DFT results

At the r2SCAN+rVV10 level, rubidium scandium hafnium selenide (Rb3Sc3HfSe8) in No. 166 shows a hole mass (in the ab plane) of 0.39 m_e and a hole mass (along c) of 10 m_e.

At the r2SCAN+rVV10 level, MgTl2BrCl3 in No. 71 shows a hole mass (along c) of 0.35 m_e, a hole mass (along a) of 1.2 m_e and a hole mass (along b) of 1.8 m_e.

According to r2SCAN+rVV10, Sr3AsN in No. 11 has a hole mass (along b) of 0.53 m_e, a hole mass (at 2° from [101]) of 14 m_e and a hole mass (at 6° from [10−1]) of 41 m_e.

According to r2SCAN+rVV10, CH4NaO7P2Sm in No. 14 has a hole mass (along b) of 5.0 m_e, a hole mass (at 3° from a) of 12 m_e and a hole mass (at 3° from the normal to the ab plane) of 15 m_e.